Computed values

At the DFT (r2SCAN) level, Y2Si (space group #189) shows a calculated E_gap of 0.00 eV. At the DFT (r2SCAN) level, CaMg4Ag2 (space group #65) shows a calculated E_gap of 0.00 eV. According to DFT (r2SCAN), Ba3TeO4Cl2 (space group Amm2) has a calculated E_gap of 3.93 eV. At the DFT (r2SCAN) level, FrOsF6 (space group R-3m) shows a calculated E_gap of 2.29 eV. According to hybrid DFT (HSE06), Ag2ScTi2S6 (space group #162) has a calculated E_gap of 0.50 eV. At the DFT (r2SCAN) level, Mg4IrZn2 (space group R-3m) shows a calculated E_gap of 0.00 eV. At the hybrid DFT (HSE06) level, Na2AuGa3 (space group Cm) shows a calculated E_gap of 0.00 eV. At the hybrid DFT (HSE06) level, NiIr2Pt (space group P4mm) shows a calculated E_gap of 0.00 eV. According to r²SCAN+U, CdIn2UCl8 (space group P2/m) has a calculated E_gap of 1.07 eV. According to r²SCAN+rVV10, C12H36GaI3O6S6 (space group #148) has a calculated E_gap of 3.59 eV. At the hybrid DFT (HSE06) level, NiPd2Se6 (space group #12) shows a calculated E_gap of 0.00 eV. At the hybrid DFT (HSE06) level, Ca4H5Si3B5O20 (space group P1) shows a calculated E_gap of 7.45 eV. According to hybrid DFT (HSE06), CsLiPu2Se4 (space group #63) has a calculated E_gap of 1.81 eV. According to DFT (r2SCAN), MgPdPtCu (space group #216) has a calculated E_gap of 0.00 eV. At the hybrid DFT (HSE06) level, RbZnScBr6 (space group #149) shows a calculated E_gap of 4.27 eV. At the hybrid DFT (HSE06) level, MgRh4Se8 (space group #216) shows a calculated E_gap of 0.00 eV.